First-principles data

Within DFT (r2SCAN), MgAl2SiO6 (Cmcm, no. 63) is found to have a computed band gap of 5.32 eV.
WCoB (Pnma, no. 62) was studied in DFT (r2SCAN), where its shear modulus equals 215 GPa and its Young's modulus equals 536 GPa.